Q: What does PET-OMat-S (machine-learned potential) give for TiSn2S2Se4 (space group C2/m, monoclinic) (remark: doubtful: it includes the strain energy of another functional's geometry)?
A: The heat of formation is -0.55 eV atom⁻¹.